DFT results

Within LDA, HgCl₂ (Cmc2₁) (fixed HgBr₂ cell) is found to have a theoretical band gap of 2.78 eV. In the lab, unstrained HgCl2 (Pnma) shows a band gap of 4.4 eV.

RbNaGeF₆ (P312) was studied in HSE, where its theoretical band gap equals 8.42 eV.

NaFeS₂ (I-42d) was studied in HSE, where its theoretical band gap equals 2.47 eV.

Within HSE, B₆P₅As (Cm) is found to have a theoretical band gap of 1.87 eV.